DFT results

We ran DFT-PBEsol on Sn6CO2 in P-31m and found that its density of states N(E) averaged over approximately EF ± 0.2 eV is 0.398 states/eV per atom.
When Al3In2NSb4 in R3m (in the In2Ga3NSb4 lattice) is calculated with DFT-r2SCAN, the density of states N(E) averaged over approximately EF ± 0.2 eV is 0.123 states/eV per atom.
When NbHfSr2Se6 in P4/mmm is calculated with optB86b-vdW, the density of states N(E) averaged over approximately EF ± 0.2 eV is 0.331 states/eV per atom.
We ran DFT-PBEsol on Pt4Mo in I4/mmm and found that its density of states N(E) averaged over approximately EF ± 0.2 eV is 1.019 states/eV per atom.
We ran SOGGA11 on Ag3Au2 in R-3m and found that its density of states N(E) averaged over approximately EF ± 0.2 eV is 0.268 states/eV per atom.
We ran DFT-r2SCAN on W4Mo3 in R-3m (+2.4% biaxial strain in the (0001) plane) and found that its density of states N(E) averaged over approximately EF ± 0.2 eV is 0.455 states/eV per atom, its elastic strain energy is 27.11 meV/atom and its average in-plane stress (tensile positive) is 11.32 GPa.
We ran rSCAN on Ga2Ni4La3 in C2/m and found that its density of states N(E) averaged over approximately EF ± 0.2 eV is 0.759 states/eV per atom.
We ran LAK on ZrTiSn2Se2 in P4mm (at 1 GPa) and found that its density of states N(E) averaged over approximately EF ± 0.2 eV is 0.352 states/eV per atom.
When AlLiPdSc in I-4m2 is calculated with DFT-PBEsol, the density of states N(E) averaged over approximately EF ± 0.2 eV is 0.815 states/eV per atom, the average band velocity magnitude at EF is 3.016 10⁵ m/s, the Voigt–Reuss–Hill shear modulus is 48.70 GPa, the polycrystalline Young's modulus (Hill) is 125.3 GPa, the elastic modulus C11 is 141.6 GPa and the elastic modulus C12 is 75.72 GPa.
We ran DFT-HSE06 on Nb3Si2 in P4/mbm and found that its density of states N(E) averaged over approximately EF ± 0.2 eV is 0.548 states/eV per atom.
When Hg5Cu4Mn in P4/mmm (biaxial ε∥ = +2.4%, (001) plane) is calculated with OFR2, the density of states N(E) averaged over approximately EF ± 0.2 eV is 0.325 states/eV per atom, the DOS spin polarization near EF is -19.47 % and the maximum site-projected spin moment is 4.002 μ_B.
When Nb2PtS6 in C2/m (pressure: 4.5 GPa) is calculated with rev-vdW-DF2, the density of states N(E) averaged over approximately EF ± 0.2 eV is 0.162 states/eV per atom.
We ran DFT-HSE06 on AgSrGe3 in I4mm and found that its density of states N(E) averaged over approximately EF ± 0.2 eV is 0.220 states/eV per atom.
When Ru7Ni2 in Immm is calculated with HISS, the density of states N(E) averaged over approximately EF ± 0.2 eV is 0.789 states/eV per atom.
We ran HSE12 on PtPdCaGe2 in I-4m2 and found that its density of states N(E) averaged over approximately EF ± 0.2 eV is 0.377 states/eV per atom.
We ran DFT-PBEsol on FeCo in Pnma and found that its density of states N(E) averaged over approximately EF ± 0.2 eV is 1.129 states/eV per atom, its DOS spin polarization near EF is -42.45 % and its maximum site-projected spin moment is 2.570 μ_B. In the lab, FeCo (Pm-3m) shows an ordered moment of 2.8 μB (for Fe, ordered alloy, approximate, neutron diffraction and magnetization).